Within RPBE, argon at the coincidence-lattice interface between Mo(110) and bcc Ta(110) (one solute atom per 0.63 nm², matched at 9:8 surface cells, rotated by 19.5°, Ta strained by 1.1% and 1.1%) (remark: not checked against measurements; an idealized interface, with no sites tried inside the Ta; an atom of the conductor has entered the other material) is found to have a ΔE_seg for the most stable segregation site, bulk Mo substitutional reference (negative = attractive) of -1.10 eV.
Within r²SCAN with HSE06 band edges, silicon at the hafnium position in baddeleyite-type hafnium oxide (remark: the carriers may be the host's own; a charge may not be stable; a further charge may be stable) is found to have a most positive stable charge state of 3 e.
The band of the umbrella of CH3 bonded to O (2 modes per cell) at the reacting site after the step O-Hf(OMe)3* + H2O → O-Hf(OH)(OMe)2* + MeOH (earlier: Hf(OMe)4 monomer binds at O-H and loses OMe as MeOH) on α-cristobalite SiO2(101) with 4.9 single silanols per nm² (1.6 nm² cell) was studied in DFT-PBEsol (remark: not checked against measurements; the product may have lower forms; rough, from few k-points), where its IR intensity per cell summed over both in-plane directions equals 2.6 km/mol.
Within PBEsol ΔSCF on r²SCAN+rVV10 geometries, a C atom (bonded to 2 H and C, and to 3 W of the surface) of intact adsorbed C2H4 on bare W(110) (coverage 0.88 per nm²) (remark: not checked against measurements) is found to have a work-function-corrected C 1s BE shift (adsorbate-free surface Φ added) relative to C bonded to 2 H and C in gas-phase C₂H₄ of -1.30 eV.
Within r²SCAN-D4/SMD//B3LYP-D4, the aqueous cleavage of the Ta-O bond of TaO(OH)2-OTaO(OH)2 (a cluster model of Ta2O5) by OH⁻ (6 further explicit waters, etchant at 1 mol/L, hydrolysis) (remark: this method missed its lab check; the metal has fewer neighbors than in many solids, so may react far more easily than its film; the metal may hold too few waters; ωB97M-V's barriers on metals are below measured ones; forms with a further bridge, which can be much lower, were left out) is found to have a Gibbs free energy of activation ΔG‡ at 25 °C for the greatest climb from the reactants or any previously reached minimum of 59.0 kJ/mol and a lg(k/s⁻¹) per bond from Eyring theory at 25 °C and c(etchant) = 1 mol/L of 2.5.
Within r²SCAN+rVV10, the band of the Si-N stretch of NH2 bonded to Si (2 modes per cell) at the reacting site after the step N-H* + SiPh(OMe)3 → N-SiPh(OMe)2* + MeOH on β-phase Si₃N₄ (0001) surface with areal densities of 6.0 NH₂/nm² and 6.0 NH/nm² (1.5 nm² cell) (remark: the product may have lower forms) is found to have a mean length of the bonds involved in the stretch of 1.727 Å and a Cartesian interatomic force constant along the bond of 20.2 eV/Å².
H* on Ir(111) with 4.8 pre-adsorbed I* per nm² (1.03 nm² cell) was studied in rev-vdW-DF2, where its q_Bader(ads) equals -0.10 e, its adsorbate-induced work function change equals 0.01 eV and its maximum harmonic vibrational wavenumber of the adsorbate equals 2094 cm-1.
Within DFT-r2SCAN, an O atom (bonded to 1 In and 3 Zn; 3.46 Å from the defect) at an O vacancy (charge +2; the missing O was bonded to 4 Zn; nearest metals Zn at 1.5 Å, Zn at 1.9 Å, Zn at 2.8 Å, Zn at 2.9 Å and Zn at 3.0 Å) in amorphous In-Zn oxide (In:Zn = 1:3) (remark: such values missed their lab check; a learned potential made the glass; includes a lasting rearrangement of the glass) is found to have a ¹⁷O C_Q of -3.66 MHz and an electric field gradient asymmetry parameter of 0.36.
Within r²SCAN molecular dynamics, one impact of a neutral 25 eV Ar atom on clean TiN(100) surface (incident along the normal, aimed at a point 0.1 Å from the highest atom, which is N, on a line that passes 0.10 Å from N at the top and 0.10 Å from Ti 2.2 Å below the top, slab at 0 K, depths below the host's highest atom, negative above it) (remark: one trajectory, not a mean) is found to have a potential energy gain after 1.2 fs of -0.03 eV, a potential energy gain after 7.1 fs of 0.09 eV, a potential energy gain after 13.1 fs of 1.23 eV, a potential energy gain after 19.4 fs of 6.29 eV, a potential energy gain after 23.9 fs of 9.95 eV and a potential energy gain after 28.5 fs of 14.09 eV.
The titanium-fluorine pair (Ti_Zr–Fᵢ) in monoclinic zirconia (charge -2, spin 1/2, about C1 symmetry, nucleus: Zr with 7 O at 2.03 to 2.33 Å, 3.74 Å from the atom with the most spin) was studied in DD-PBE0 on HSE06 geometries (remark: hardly checked against measurements for such a metal; the isotropic part is numerically unsure by about 3 MHz; the isotropic part lacks core polarization), where its isotropic ⁹¹Zr HFCC equals -4.89 MHz.
Within transition-state theory with Eckart tunneling on ωB97M-V//ωB97X-D3(BJ), the gas-phase protolysis SiCl(CH3)3 + CH3C(O)OH → Si(CH3)3(OC(CH3)(O)) + HCl (remark: this method missed its lab check on rates) is found to have a log₁₀ of the rate coefficient in cm³ molecule⁻¹ s⁻¹ at 100 °C in the high-pressure limit of -27.9, a log₁₀ of the rate coefficient in cm³ molecule⁻¹ s⁻¹ at 200 °C in the high-pressure limit of -25.2, a log₁₀ of the rate coefficient in cm³ molecule⁻¹ s⁻¹ at 300 °C in the high-pressure limit of -23.5 and a log₁₀ of the rate coefficient in cm³ molecule⁻¹ s⁻¹ at 400 °C in the high-pressure limit of -22.3.
Within RPBE on rescaled r²SCAN geometries, a self-supporting film (orientation (101̄1), thickness 1.13 nm) of niobium disilicide (NbSi₂) (P6₂22) (29 atomic layers, both faces Si-terminated and cut 0.67 Å above the next Si layer) (remark: this method missed its lab check on elements' work functions; partly reconstructed from the ideal cut) is found to have a work function Φ of 4.83 eV.
gaseous Hf(SH) (name: (sulfanyl)hafnium) was studied in binary-encounter-Bethe (BEB) theory on G0W0 levels//ωB97X-D3(BJ) (remark: not checked against measurements), where its total cross section for ionization by electron impact at 8 eV equals 0.694 Å², its total cross section for ionization by electron impact at 10 eV equals 1.96 Å², its total cross section for ionization by electron impact at 12 eV equals 3.44 Å², its total cross section for ionization by electron impact at 15 eV equals 5.50 Å², its total cross section for ionization by electron impact at 20 eV equals 7.99 Å² and its total cross section for ionization by electron impact at 30 eV equals 10.5 Å².
Magnesium at the titanium position in anatase titanium dioxide (I4₁/amd) (net spin 1 μB at charge +1 and 0 μB at charge 0) was studied in DFT-r2SCAN (remark: the same atoms are lower as another defect), where its ΔQ in the one-dimensional configuration coordinate diagram (+1/0) equals 2.24 amu^½ Å and its ΔR_max between charge states +1 and 0 equals 0.17 Å.
A freestanding 0.98-nm-diameter nanowire oriented along the [001] direction of ditantalum silicide (Ta₂Si) (I4/mcm) (24 atoms per repeat, as Ta16Si8) was studied in DFT-r2SCAN (remark: not checked against measurements; partly reconstructed from the ideal cut; magnetic here, unlike the bulk, perhaps spuriously), where its energy per atom relative to the bulk crystal at 0 K equals 1.238 eV per atom and its excess energy per unit nominal surface area at 0 K equals 3.04 J m⁻².
Within LC-ωPBE-D3(BJ)/SMD//B3LYP-D4 with no outer waters, the aqueous conversion of [MoO(C3H2O4)(H2O)3] (distorted octahedral, singlet, ligand bound by 2 carboxyl O) to [Mo(C3H2O4)(OH)2(H2O)2] (octahedral, triplet, ligand bound by 2 carboxyl O) (balanced by liquid water; ligand, in any protonation state: malonate) (remark: not checked against measurements) is found to have a ΔG°(25 °C) of -11.0 kJ/mol.
Within DFT-HSE06, an intact Si–N bond close to the Si₃N₄/polar-face Al₀.₂₅Ga₀.₇₅N interface (1.1 Å into the amorphous Si3N4 from interface 2, the N face, (000-1), of Al0.25Ga0.75N against Si3N4, total charge 0, reaction: Si-N + HF → Si-F + H-N) (remark: one path at one site in one model; the bonds that change differ from those named; may include a change elsewhere in the stack; not checked against measurements) is found to have a forward reaction barrier of 3.08 eV, a reverse reaction barrier of 3.50 eV and an energy difference between final and initial states, E_f − E_i of -0.42 eV.
(0001) cleavage through a layer of substitutional Os on Ru sites in ruthenium (Ru) (P6₃/mmc) (3.95 Os per nm² or 1 per 4 primitive cells of the plane, neutral cell, cut between atomic planes 2.13 Å apart) was studied in DFT-r2SCAN (remark: not checked against measurements), where its change in work of separation per Os solute atom vs. the undoped crystal, without surface relaxation equals 0.11 eV, its ideal cleavage strength (rigid separation) equals 40.5 GPa and its relative change in maximum cleavage stress compared with the pristine crystal equals 2.2 %.
Within HSE06 on r²SCAN geometries, an In atom (bonded to 5 O and 1 H; to 6 O without the defect; 1.94 Å from the defect) at an O vacancy holding one H (charge +1; as H on metal; the missing O was bonded to 3 In; nearest metals In at 1.9 Å, In at 2.1 Å, In at 2.3 Å, In at 3.1 Å and Ga at 3.3 Å) in amorphous indium gallium zinc oxide with an atomic ratio of In:Ga:Zn = 2:1:1 (remark: such values missed their lab check, which had only other elements; a learned potential made the glass) is found to have a ¹¹⁵In nuclear quadrupole coupling constant (C_Q) of -68 MHz.
Within optB88-vdW//rev-vdW-DF2, SiH₂I adsorbed on the O-precovered (12.9 nm⁻²), Si-terminated (112) surface of tetragonal WSi₂ (1.24 nm² cell) (remark: the same calculation in rev-vdW-DF2 missed its lab check on clean surfaces; the surface itself rearranges; may include a further rebuilding of the surface) is found to have a ΔE_form with SiH₄, HI and H₂ gases as the energy reference of -1.36 eV.
Al(CH₃)₂Cl on the Al/Ni-terminated (110) facet of NiAl after preadsorption of 3.7 Cp rings per nm² (1.64 nm² cell) was studied in rev-vdW-DF2 (remark: this method missed its lab check on clean surfaces), where its energy of adsorption (negative = exothermic) equals -0.71 eV.
the reactant complex of the gas-phase protolysis NbH3Cp2 + HI → NbH2Cp2I + H2 (singlet) was studied in ωB97X-D3(BJ), where its Nb-H bond length (bond that breaks during the reaction) equals 1.75 Å, its Mayer bond order of the Nb–H bond broken in the reaction equals 0.78, its H-I bond length (bond that breaks during the reaction) equals 1.66 Å, its Mayer bond order of the H–I bond broken in the reaction equals 0.83, its Nb–I separation for the bond created by the reaction equals 4.32 Å and its Mayer bond index of the Nb-I bond that the reaction creates equals 0.07.
the aqueous reaction between the OH⁻ anion and Si(OH)₃-F that breaks the Si–F bond (no further explicit waters, etchant at 1 mol/L, associative path) was studied in DLPNO-CCSD(T)/CBS//B3LYP-D4 plus ωB97M-V/SMD solvation (remark: this method missed its lab check; with so few waters the separated reactants lie too high, so the etchant seems too reactive), where its relative Gibbs energy of the pre-reactive complex (25 °C, separated reactants as zero) equals -67.4 kJ/mol, its Gibbs free energy difference ΔG at 25 °C of transition state 1 (Si-O formation accompanied by H transfer) with respect to the sum of the isolated reactants equals -8.2 kJ/mol, its G_rel of the intermediate (adduct, 25 °C, separated reactants as reference) equals -71.0 kJ/mol, its Gibbs energy of the Si–F cleavage transition state (TS2) at 25 °C measured from the reactants at infinite separation equals -43.0 kJ/mol and its relative free energy of the product complex (PC) at 25 °C, with the sum of the isolated reactants set to zero equals -58.6 kJ/mol.
Within RPBE on rescaled r²SCAN geometries, C at a vacancy trap on the Ta sublattice of tantalum diboride (TaB₂) (P6/mmm) (C next to 3 B, host B displaced off the lattice sites, including the vacancy's formation, C taken from CH4 with release of H2, removed Ta referred to the pure element) (remark: not checked against measurements; the real crystal is probably full of vacancies, unlike this ideal one) is found to have an E_sol (no ZPE) of 5.94 eV and a solution energy with zero-point vibrational energy (ZPVE) evaluated at the r2SCAN level of 5.43 eV.
Within DFT-HSE06, Ga on Si's site near the interface of SiO2 on the polar faces of Al0.25Ga0.75N (2.3 Å into the amorphous SiO2 from interface 1, the metal face, (0001), of Al0.25Ga0.75N against SiO2, at a site bonded to 4 O) (remark: one site in one model) is found to have a net spin magnetic moment in charge state 0 of 1 μ_B, a shortest bond distance from the Ga atom, to a neighbouring O, charge state 0 of 1.754 Å, an IAO charge of the Ga atom, charge state 0 of 1.15 e and a largest local magnetic moment by Hirshfeld analysis, on N, charge state 0 of 0.79 μ_B.
Within DFT-HSE06, the gold interstitial in rhombohedral lanthanum aluminate (R3̄c) (remark: a lower state may be missing; the guest may have taken a host atom's site; not converged with the cell's size; spin-orbit coupling matters here, and is left out; less sure for a partly filled d or f shell; r2SCAN misplaces the host's 4f levels; the host's gap may be too narrow; this method missed its lab check) is found to have a charge-state transition level (+/-) referenced to the VBM of 3.92 eV and a charge-state transition level (+/-) under the CBM of 1.56 eV.
an In dangling bond (backed by two As and one O) with added Cl near the interface of Al2O3 on In-terminated InAs(001) (0.5 Å into the InAs from interface 2, the lower cation-terminated (001) face of InAs against Al2O3) was studied in DFT-HSE06 (remark: one site in one model; shallow levels aren't counted; a lower structure may be missing; includes a wider rearrangement of the stack), where its stable charge from the valence band maximum to the conduction band minimum of InAs equals 0.00 e.
A self-supporting film (orientation (0001), thickness 0.71 nm) of tungsten carbide (WC) (P6̄m2) (5 atomic layers, both faces W-terminated, with 6.8 O atoms/nm² adsorbed in an ordered layer on the top face, 300 K, current along [1-100]) was studied in RPBE on rescaled r²SCAN geometries (remark: not checked against measurements), where its ballistic conductance per unit width G/W equals 4.22 G₀/nm, its Sharvin conductance per unit area equals 0.458 ×10¹⁵ S/m², its ballistic conductance per area normalized to the bulk value equals 1.67, its conductivity normalised by its bulk value at the same constant τ equals 1.56 and its ballistic conductance ratio G/G_clean (same crystallographic direction) equals 0.817.
Within DD-PBE0 on HSE06 geometries, tungsten at the hafnium position in ordered Hf₀.₅Zr₀.₅O₂ (Pc) (polar orthorhombic phase, Hf and Zr in alternate (001) planes, charge +1, spin 1/2, about C1 symmetry, nucleus: O with 1 W at 2.06 Å, 2 Zr at 2.17 to 2.32 Å and 1 Hf at 2.28 Å, 2.06 Å from the atom with the most spin) is found to have an a_iso(¹⁷O) of 0.60 MHz, a uniaxial hyperfine constant b of the oxygen-17 nucleus (A∥ = a + 2b) of -4.88 MHz, an e²qQ/h for ¹⁷O of -2.10 MHz and a Voronoi spin population of the atom of 0.039 electrons.
An ordered monolayer of the phosphonic acid C6H6F9O3P (R-PO(OH)2 → RPO3H* + ½ H2, R = 1H,1H,2H,2H-perfluorohexyl) on adsorbate-free Rh(111) surface was studied in optB88-vdW on rev-vdW-DF2 geometries (remark: this kind of calculation missed its lab check), where its most favourable monolayer density in terms of energy per molecule (of 2.3, 2.68 and 3.22) equals 3.22 molecules/nm².
a lone Cr adatom at a step of Au(100) whose edge runs along a close-packed row was studied in transition-state theory on r²SCAN+rVV10 (remark: this method missed its lab check on barriers), where its terrace hopping rate per path at 25 °C equals 11 s⁻¹, its terrace hopping rate per path at 100 °C equals 2300 s⁻¹, its terrace hopping rate per path at 250 °C equals 1e+06 s⁻¹ and its terrace hopping rate per path at 400 °C equals 3e+07 s⁻¹.
Within DFT-r2SCAN, the aluminum-nitrogen pair (Al_La–N_O) in A-lanthanum oxide (in its lowest form at each charge) (remark: the supercell may bias an open shell's anisotropy; not checked against measurements) is found to have a lowest eigenvalue of the elastic dipole tensor in charge state +4, with the Fermi level at the VBM (positive for lattice expansion) of -0.7 eV, an intermediate principal value of the force dipole tensor (elastic dipole, positive for dilation of the crystal) in the +4 charge state, E_F at the valence band top of 3.6 eV and a highest elastic dipole principal value for the defect with charge +4, Fermi level at the top of the valence band (expansion positive) of 13.7 eV.